rock-salt ScS in No. 225 by r²SCAN => elastic constant C11 255 GPa, elastic constant C12 33.4 GPa, elastic constant C44 37.5 GPa
potassium yttrium fluoride (KYF₄) in No. 144 by r²SCAN => elastic constant C15 0.7 GPa
scandium zirconium nickel germanide (Sc₂ZrNi₄Ge₄) in No. 71 by r²SCAN => elastic constant C11 259 GPa, elastic constant C12 101 GPa, elastic constant C13 82.9 GPa, elastic constant C22 268 GPa, elastic constant C23 75.4 GPa, elastic constant C33 287 GPa
Ca₂Ni₄AsP₃ in No. 115 by r²SCAN => elastic constant C11 181 GPa, elastic constant C12 83.3 GPa, elastic constant C13 97.0 GPa, elastic constant C33 202 GPa, elastic constant C44 62.2 GPa, elastic constant C66 44.3 GPa
barium platinum titanium oxide (Ba₂PtTiO₆) in No. 225 by r²SCAN => elastic constant C11 308 GPa, elastic constant C12 117 GPa, elastic constant C44 101 GPa
barium aluminum phosphide (BaAl₂P₂) in No. 14 by r²SCAN => elastic constant C46 4.3 GPa
Sn6Se5S in C2/m by r²SCAN+rVV10 => elastic constant C11 97.7 GPa, elastic constant C12 27.6 GPa, elastic constant C13 42.9 GPa, elastic constant C22 96.8 GPa, elastic constant C23 42.9 GPa, elastic constant C33 82.0 GPa
Er(ClO₄)₃·H₂O in No. 2 by r²SCAN => elastic constant C45 -4.3 GPa, elastic constant C46 -1.5 GPa, elastic constant C56 0.5 GPa